Computed values

RPBE//r2SCAN+rVV10 run on clean Si(001)-2×1, with its top two layers of Ge, neutral N atom on Si's site, 2.36 nm² cell (remark: r2SCAN+rVV10 missed its lab check; includes a rearrangement of the surface) finished: segregation energy from the ninth to the third atomic layer (under a dimer row), negative if favourable = -1.06 eV, layer-9-to-layer-4 segregation energy, inter-row position, negative values favour segregation = -0.23 eV, energy change on moving the atom from the ninth to the fourth layer, beneath a dimer row = -1.12 eV, segregation energy to the 6th atomic layer from the 9th (negative = energetically favored) = -0.06 eV
rev-vdW-DF2//r2SCAN+rVV10 run on clean Ge(001)-2×1, neutral S atom on Ge's site, 1.28 nm² cell (remark: r2SCAN+rVV10 missed its lab check; its electronic state is in doubt; may include the trapping of the dopant's carrier) finished: segregation energy from the ninth to the third atomic layer (under a dimer row), negative if favourable = -0.80 eV, layer-9-to-layer-4 segregation energy, inter-row position, negative values favour segregation = -0.26 eV
r2SCAN+rVV10 run on bare diamond(001) surface, 2×1 reconstructed, neutral N atom on C's site, slab model with a 1.01 nm² lateral cell (remark: this method missed its lab check; a carrier lies partly on the slab's underside; a structure isn't fully relaxed; includes a rearrangement of the surface; its electronic state is in doubt; the reference's carrier lies at the surface, so it depends on that one's depth) finished: segregation energy from the ninth to the third atomic layer (under a dimer row), negative if favourable = -2.24 eV